Calculated properties

HSE run on Bi1 Co1 Ga1 In1 La1 (Pmmm), (1,1) superlattice finished: bulk modulus B = 70 GPa
GGA-PBEsol run on Ir1 Nb2 Pt1 Si2 (Pmc21), (1,1) superlattice finished: bulk modulus B = 250 GPa
PET-OMat-S (machine-learned potential) run on WRh (Pmma) finished: bulk modulus B = 274 GPa
MACE-MPA-0 (machine-learned potential) run on Ir1 Ti4 (I4/m) finished: bulk modulus B = 161 GPa